DFT results

Formula	Symmetry	Case	Functional	Remark	Result
Mg2Al2SbN5	P21	-	r2SCAN+rVV10	-	calculated bandgap energy 2.75 eV
V2Ir6B	Fm-3m	-	r2SCAN meta-GGA	-	density 17.37 g/cm^3; decomposition energy ΔE_d (compound minus competing phases) 122 meV atom⁻¹; cohesive energy E_c 6.88 eV atom⁻¹; DOS(E_F) 0.69 per eV per atom
PdV2S4	P-1	-	r2SCAN meta-GGA	-	largest atomic magnetic moment 1.51 μB; net magnetization 0.00 T; energy by which FM order is favored over the best competing order -20.4 meV per magnetic atom
CrO2F2	P21/c	-	r2SCAN+rVV10	-	calculated bandgap energy 2.87 eV
Li2CoCrO4	P3m1	-	r2SCAN+U	-	mean atomic volume 8.4 Å³/atom
GdB4 (gadolinium tetraboride)	P4/mbm	-	r2SCAN meta-GGA	-	E_f -0.65 eV atom⁻¹
Ag2SO4 (silver sulfate)	Fddd	-	HSE06 hybrid DFT	-	calculated E_g^dir 3.12 eV
(21-30)-oriented ScMgTl surface	P6_3/mmc	-	r2SCAN meta-GGA	-	specific surface energy 1.06 J m-2
HfAg	P4/nmm	no spin	r2SCAN meta-GGA	-	incompressibility 109 GPa
Fe2ScOsO8	Cmmm	-	r2SCAN+U	-	largest atomic magnetic moment 3.86 μB; net magnetization 0.00 T; energy by which FM order is favored over the best competing order -30 meV per magnetic atom
NaLaNiMoO6	R3	-	r2SCAN+U	-	E_f -2.36 eV atom⁻¹
Ag3BiS3	R-3	-	HSE06 hybrid DFT	-	calculated E_g^dir 1.96 eV
YHSe	P-62m	-	GGA-PBE	-	net magnetic moment μ 0.00 μ_B/atom
EuNi2Si2	I4/mmm	-	r2SCAN meta-GGA	-	mean atomic volume 15.6 Å³/atom
Nb4TcRu3	Im-3m	-	GGA-PBE	-	incompressibility 237 GPa
Sc2UHfN4	I4/mmm	-	r2SCAN meta-GGA	-	incompressibility 218 GPa
SrCaSeS	P4mm	-	HSE06 hybrid DFT	-	calculated bandgap energy 3.05 eV
CaAgPb	Pnma	-	r2SCAN meta-GGA	-	net magnetic moment μ 0.00 μ_B/atom
Cs5GdTe4	I-4	-	GGA-PBE	-	largest atomic magnetic moment 6.96 μB; net magnetization 0.14 T; energy by which FM order is favored over the best competing order 0.0 meV per magnetic atom
Li2CuCo2O6	C2/m	-	r2SCAN+U	-	mean atomic volume 8.9 Å³/atom
U5Co9B4	P6/mmm	-	r2SCAN meta-GGA	-	E_f -0.19 eV atom⁻¹
SmPaO4	I4_1/amd	-	r2SCAN meta-GGA	4f moments left out	net magnetic moment μ 0.00 μ_B/atom
KNa2Pb	Fm-3m	-	r2SCAN meta-GGA	-	mean atomic volume 32.5 Å³/atom
PdSi2Se5	Amm2	-	HSE06 hybrid DFT	-	calculated bandgap energy 1.62 eV
La2ThI2Br5	I4/mmm	-	r2SCAN+U	-	net magnetic moment μ 0.00 μ_B/atom
RbLiCrO4	P31c	-	r2SCAN+rVV10	-	E_f -2.18 eV atom⁻¹
wurtz-stannite Li2CdSiS4	-	-	r2SCAN meta-GGA	-	electronic contribution to the dielectric constant from r2SCAN 4.38
V6ReSb	Pm-3	-	r2SCAN meta-GGA	-	E_f -0.21 eV atom⁻¹
TiFeCo2Al2	P-3m1	-	r2SCAN meta-GGA	-	net magnetic moment μ 0.00 μ_B/atom
Ba3Au	R-3	-	r2SCAN meta-GGA	-	density 4.56 g/cm^3; cohesive energy E_c 2.81 eV atom⁻¹; DOS(E_F) 1.081 per eV per atom
HfWF3	Pmmm	-	HSE06 hybrid DFT	-	calculated bandgap energy 0.00 eV
Co2P (dicobalt phosphide)	P4/nmm	-	r2SCAN+rVV10	-	largest atomic magnetic moment 1.07 μB; net magnetization 0.00 T; absolute value of the spin polarization at E_F 0.0 %; energy by which FM order is favored over the best competing order -21 meV per magnetic atom